First-principles data

Calculations on the La-Pd-Al compound La4Pd3Al (Pmm2, No. 25) with r2SCAN meta-GGA yield a cell volume per atom of 27 Å³ per atom.
Calculations on RaIr2O6 (radium iridium oxide) (P-31m, No. 162) with r2SCAN meta-GGA yield a cell volume per atom of 16 Å³ per atom.
With r2SCAN meta-GGA, we obtain for the Sc-Co-Ni compound Sc6Co2Ni (Immm, No. 71) a cell volume per atom of 19 Å³ per atom.
Calculations on Sb11S18 (P1) with r2SCAN+rVV10 yield a cell volume per atom of 25 Å³ per atom.
With r2SCAN meta-GGA, we obtain for YCo2P2 (yttrium cobalt phosphide) (P-3m1, No. 164) a cell volume per atom of 15 Å³ per atom.
Calculations on ScW2Fe9 (R-3m) with r2SCAN meta-GGA yield a cell volume per atom of 13 Å³ per atom.
Calculations on La2Pt6GeB (I4mm, No. 107) with r2SCAN meta-GGA yield a cell volume per atom of 18 Å³ per atom.
With r2SCAN meta-GGA, we obtain for ZrTi2InB (P4/mmm) a cell volume per atom of 18 Å³ per atom.
Calculations on the Ni-Ga-Al compound Ni2GaAl4 (R-3m, No. 166) with r2SCAN meta-GGA yield a cell volume per atom of 16 Å³ per atom.
Calculations on AgPbZnCl5 (C2/c) with r2SCAN+rVV10 yield a cell volume per atom of 28 Å³ per atom.
Calculations on Mg3Cu4Al2 (C2/m) with r2SCAN meta-GGA yield a cell volume per atom of 15 Å³ per atom.
With r2SCAN meta-GGA, we obtain for Zr2CoGe (zirconium cobalt germanide) (P21/m, No. 11) a cell volume per atom of 18 Å³ per atom.